DFT results

Within a learned potential, Reuss's bound at 300 K, on a structure that the potential relaxed and DFT didn't, Ti3LiN4 in Cmmm is found to have a Reuss bulk modulus at 300 K from a machine-learning interatomic potential of 231.7 GPa.

Within a learned potential, Reuss's bound at 300 K, on a structure that the potential relaxed and DFT didn't, Cd6Ni7 in R-3m is found to have a Reuss bulk modulus at 300 K from a machine-learning interatomic potential of 111.7 GPa.

PtYAsO6 in P312 was studied in a learned potential, Reuss's bound at 300 K, on a structure that the potential relaxed and DFT didn't, where its Reuss bulk modulus at 300 K from a machine-learning interatomic potential equals 173.7 GPa.

Sc8O in P-3m1 was studied in a learned potential, Reuss's bound at 300 K, on a structure that the potential relaxed and DFT didn't, where its Reuss bulk modulus at 300 K from a machine-learning interatomic potential equals 65.6 GPa.

Within a learned potential, Reuss's bound at 300 K, on a structure that the potential relaxed and DFT didn't, NiMg in Fd-3m is found to have a Reuss bulk modulus at 300 K from a machine-learning interatomic potential of 76.8 GPa.

SnNi4MnMgGe in F-43m was studied in a learned potential, Reuss's bound at 300 K, on a structure that the potential relaxed and DFT didn't, where its Reuss bulk modulus at 300 K from a machine-learning interatomic potential equals 129.0 GPa.

Ir2SrO4 in Pnma was studied in a learned potential, Reuss's bound at 300 K, on a structure that the potential relaxed and DFT didn't, where its Reuss bulk modulus at 300 K from a machine-learning interatomic potential equals 197.0 GPa.

AlSc3 in P6_3/mmc was studied in a learned potential, Reuss's bound at 300 K, on a structure that the potential relaxed and DFT didn't, where its Reuss bulk modulus at 300 K from a machine-learning interatomic potential equals 65.8 GPa.

Within a learned potential, Reuss's bound at 300 K, on a structure that the potential relaxed and DFT didn't, BeCo2V3N in Fd-3m is found to have a Reuss bulk modulus at 300 K from a machine-learning interatomic potential of 214.7 GPa.

Within a learned potential, Reuss's bound at 300 K, on a structure that the potential relaxed and DFT didn't, Sc2GeS5 in P-1 is found to have a Reuss bulk modulus at 300 K from a machine-learning interatomic potential of 61.6 GPa.

Within a learned potential, Reuss's bound at 300 K, on a structure that the potential relaxed and DFT didn't, SiOS in I-43m is found to have a Reuss bulk modulus at 300 K from a machine-learning interatomic potential of 13.9 GPa.

BN in P42/mnm was studied in a learned potential, Reuss's bound at 300 K, on a structure that the potential relaxed and DFT didn't, where its Reuss bulk modulus at 300 K from a machine-learning interatomic potential equals 174.8 GPa. In the lab, BN (cubic, F-43m) shows a bulk modulus of 369 GPa.